PET-OMat-S (machine-learned potential) predicts that CuLiS3Zr (space group Cmcm, No. 63) has a mean atomic volume of 18.2 Å3/atom. DFT (PBEsol) gives BrI2KSn (space group P4/mmm, No. 123) a mean atomic volume of 42.7 Å3/atom.